DFT results

| Compound | Symmetry | System | Theory | Remark | Calculated minimum vertical band gap [eV] |
|---|---|---|---|---|---|
| (001) Sc2InN3 surface | #63 | t_film = 9.1 Å | HSE06 | - | 2.643 |
| (110) ordered ScAs0.5Sb0.5 surface | #123 | t_film = 11.2 Å | HSE06 | doubtful | 0.338 |
| Bi5SbS4Te5 | #8 | - | r2SCAN | - | 0.977 |
| (100) Na2TlPO4 surface | #121 | t_film = 8.4 Å | HSE06 | - | 3.200 |
| (110) K2NaIrH6 surface | #225 | t_film = 8.5 Å | HSE06 | - | 3.060 |
| (100) ordered In0.6Al0.4P0.6As0.4 surface | #44 | t_film = 8.2 Å | WC | - | 1.278 |
| lutetium oxyselenide (Lu2O2Se) | #194 | (11-20) slab, t_film = 3.7 Å | HSE06 | - | 3.646 |
| Be2Y2SiO7 | P-421m | - | optB86b-vdW | - | 5.321 |